Computed values

crystal, space group, case, functional, remark, result
monoclinic KP2BiSe6, P21, "neutral Se(Bi), 40-atom cell", HSE06, -, mean outward shift of the defect site's first shell of neighbours 0.024 Å; largest shift of a host atom 0.191 Å
wurtzite magnesium telluride, -, "Ir(Mg), 4.17% Ir", HSE06, -, lattice constant a 4.564 Å; lattice constant c 7.437 Å; mean distance from the doped site to its 4 nearest neighbours 2.668 Å; change in volume per atom -0.704 %
monoclinic Ni4Co2La3, C2/m, -, PBEsol, -, density of states within about 0.2 eV of the Fermi level 0.875 states/eV per atom; shear modulus (Hill average) 31.90 GPa; Young's modulus (Hill average) 86.67 GPa; Poisson's ratio (Hill average) 0.359; longitudinal speed of sound in a polycrystal 4.314 km/s; transverse speed of sound in a polycrystal 2.025 km/s
Sn6GeSi5, Pm, "Sb substituting for Sn (site 3 of 6), 1 in 12", r²SCAN, -, substitution energy 0.37 eV
tetragonal TaTl2KSe4, I-42m, "Cd(Tl), 25% Cd", HSE06, "doubtful: a hybrid seldom loses a moment, so this one has probably kept a false state from its start", calculated widest gap near the Fermi level 1.160 eV; calculated gap between filled and empty levels 0.000 eV; net spin moment of the cell 0.000 μB; largest spin moment on one atom 0.000 μB
monoclinic AgBa4Ge, C2/c, "(001) surface plane, 12.3 Å film", r²SCAN, -, density of states within about 0.2 eV of the Fermi level 0.967 states/eV per atom
RuPdO4, -, "(010) film, about 10 Å thick ({110} on the underlying tetragonal axes)", PBEsol, -, lattice constant a 3.138 Å; lattice constant b 6.326 Å; mean distance to the nearest neighbour 1.944 Å; height between the outermost atoms 8.723 Å
hexagonal AlPdMg2, P63/mmc, -, EAM (force field), -, elastic constant C44 18.88 GPa; Poisson's ratio (Hill average) 0.367; longitudinal speed of sound in a polycrystal 4.760 km/s; transverse speed of sound in a polycrystal 2.183 km/s; elastic Debye temperature 269.6 K
orthorhombic Ni2Y7TeSe, Imm2, -, r2SCAN+rVV10, -, density of states within about 0.4 eV of the Fermi level 0.832 states/eV per atom
monoclinic CdCu2GeSTe3, Cm, -, PBEsol, -, volume 25.6 Å³ per atom
tetragonal silver tantalate, -, "(100) surface plane, 8.3 Å film", PBEsol, -, surface energy 1.11 J/m²
hexagonal CuHf6Te2, P-62m, "(10-10) surface plane, 13.0 Å film", vdW-DF3-opt1, -, density of states within about 0.2 eV of the Fermi level 1.063 states/eV per atom